DFT results

compound	system	method	remark	log10(k1/s⁻¹), forward step, T = 200 °C	log10(k1/s⁻¹), forward step, T = 300 °C	log10(k1/s⁻¹), forward step, T = 400 °C	log10 γ (reaction probability per gas-phase collision with the surface, no blocking by the layer, 300 °C)
reaction Ru(EtCp)2* → Ru(EtCp)* + (EtCp)* on Ru(0001) precovered with 7.5 O per nm²	slab cell with a surface area of 1.59 nm²	harmonic transition-state theory on rev-vdW-DF2	this method missed its lab check on clean surfaces' barriers; DFT didn't follow the whole path; may be too fast, as any rise to the separated fragments isn't counted	-5.4	-2.2	0.1	-8.9